r2SCAN+rVV10 predicts that polar Pca2₁ HfO2 containing Sc on 6.25% of cation sites together with compensating O-site vacancies on 1.56% of O sites ((001) film at 0% biaxial strain, one quasi-random Hf30Sc2O63 cell, uniform polarization reversal with oxygen crossing the cation planes, through Pbcm) (remark: this method missed its lab check; real films switch at far lower fields) has an Ec,int from the path's maximum slope, forward direction of 18.6 MV/cm and an intrinsic coercive field from the maximum slope of the switching path, backward of 18.4 MV/cm.
r2SCAN+rVV10 predicts that polar orthorhombic (Pca21) HfO2 with Gd on 6.25% of the cation sites and compensating vacancies on 1.56% of the O sites ((111) film at -1% biaxial strain, one quasi-random Hf30Gd2O63 cell, uniform polarization reversal with oxygen crossing the cation planes, through Pbcm) (remark: this method missed its lab check; real films switch at far lower fields) has an Ec,int from the path's maximum slope, forward direction of 17.9 MV/cm and an intrinsic coercive field from the maximum slope of the switching path, backward of 17.4 MV/cm.
PBEsol predicts that polar Pca2₁ Hf0.5Zr0.5O2 containing Be on 3.12% of cation sites together with compensating O-site vacancies on 1.56% of O sites ((001) film at 0% biaxial strain, one quasi-random Zr16Hf15BeO63 cell, uniform polarization reversal with oxygen crossing the cation planes, through Pbcm) (remark: the same calculation in r2SCAN+rVV10 missed its lab check; real films switch at far lower fields) has an Ec,int from the path's maximum slope, forward direction of 15.3 MV/cm and an intrinsic coercive field from the maximum slope of the switching path, backward of 15.3 MV/cm.
r2SCAN+rVV10 predicts that Pca2₁ Hf0.5Zr0.5O2 ((101) film at -1% biaxial strain, one quasi-random Hf16Zr16O64 cell, uniform polarization reversal with the polar and spacer layers swapping roles) (remark: this method missed its lab check; real films switch at far lower fields) has an Ec,int from the path's maximum slope, forward direction of 13.1 MV/cm and an intrinsic coercive field from the maximum slope of the switching path, backward of 12.8 MV/cm.
PBEsol gives La- and Ta-codoped o-Hf0.5Zr0.5O2 (Pca2₁), La at 6.25% and Ta at 6.25% of the cation sublattice ((001) film at -2% biaxial strain, one quasi-random Hf14Zr14La2Ta2O64 cell, uniform polarization reversal with the polar and spacer layers swapping roles) (remark: the same calculation in r2SCAN+rVV10 missed its lab check; real films switch at far lower fields) an Ec,int from the path's maximum slope, forward direction of 11.1 MV/cm and an intrinsic coercive field from the maximum slope of the switching path, backward of 11.5 MV/cm.
PBEsol predicts that wurtzite Al0.67Sc0.33N alloyed with Zn and Si at 4.17% and 4.17% of the cation sites, respectively (stress-free, one quasi-random Al28Sc16Si2Zn2N48 cell, uniform polarization reversal through the layered hexagonal structure) (remark: the same calculation in r2SCAN+rVV10 missed its lab check; real films switch at far lower fields) has an Ec,int from the path's maximum slope, forward direction of 8.9 MV/cm and an intrinsic coercive field from the maximum slope of the switching path, backward of 8.9 MV/cm.
r2SCAN gives polar orthorhombic HfO2 (space group Pca2_1) with 6.25% of the cations replaced by La and 3.12% of the anions replaced by H (stress-free, one quasi-random Hf30La2O62H2 cell, uniform polarization reversal with oxygen crossing the cation planes, through Pbcm) (remark: the same calculation in r2SCAN+rVV10 missed its lab check; real films switch at far lower fields) an Ec,int from the path's maximum slope, forward direction of 18.2 MV/cm and an intrinsic coercive field from the maximum slope of the switching path, backward of 18.2 MV/cm.
r2SCAN gives polar Pca2₁ Hf0.5Zr0.5O2 containing Sr on 3.12% of cation sites together with compensating O-site vacancies on 1.56% of O sites ((111) film at -2% biaxial strain, one quasi-random Zr16Hf15SrO63 cell, uniform polarization reversal with the polar and spacer layers swapping roles) (remark: the same calculation in r2SCAN+rVV10 missed its lab check; real films switch at far lower fields) an Ec,int from the path's maximum slope, forward direction of 9.9 MV/cm and an intrinsic coercive field from the maximum slope of the switching path, backward of 4.7 MV/cm.
PBEsol gives Hf0.5Zr0.5O2 in the polar orthorhombic Pca2_1 structure with N substituted on 1.56% and F on 1.56% of the anion sites (stress-free, one quasi-random Hf16Zr16O62NF cell, uniform polarization reversal with the polar and spacer layers swapping roles) (remark: the same calculation in r2SCAN+rVV10 missed its lab check; another path to the same state is lower; real films switch at far lower fields) an Ec,int from the path's maximum slope, forward direction of 17.5 MV/cm and an intrinsic coercive field from the maximum slope of the switching path, backward of 13.5 MV/cm.
PBEsol gives polar Pca2₁ Hf0.25Zr0.75O2 containing Gd on 6.25% of cation sites together with compensating O-site vacancies on 1.56% of O sites (stress-free, one quasi-random Zr23Hf7Gd2O63 cell, uniform polarization reversal with oxygen crossing the cation planes, through Pbcm) (remark: the same calculation in r2SCAN+rVV10 missed its lab check; real films switch at far lower fields) an Ec,int from the path's maximum slope, forward direction of 16.4 MV/cm and an intrinsic coercive field from the maximum slope of the switching path, backward of 15.7 MV/cm.
LDA gives Y- and V-codoped o-HfO2 (Pca2₁), Y at 9.38% and V at 9.38% of the cation sublattice (stress-free, one quasi-random Hf26Y3V3O64 cell, uniform polarization reversal through the tetragonal structure) (remark: the same calculation in r2SCAN+rVV10 missed its lab check; real films switch at far lower fields) an Ec,int from the path's maximum slope, forward direction of 18.7 MV/cm and an intrinsic coercive field from the maximum slope of the switching path, backward of 12.3 MV/cm.
r2SCAN predicts that wurtzite-type ZnO containing Hf at 4.17% of cation sites and charge-balancing cation vacancies at 4.17% of cation sites (stress-free, one quasi-random Zn44Hf2O48 cell, uniform polarization reversal through the layered hexagonal structure) (remark: the same calculation in r2SCAN+rVV10 missed its lab check; real films switch at far lower fields) has an Ec,int from the path's maximum slope, forward direction of 12.6 MV/cm and an intrinsic coercive field from the maximum slope of the switching path, backward of 12.3 MV/cm.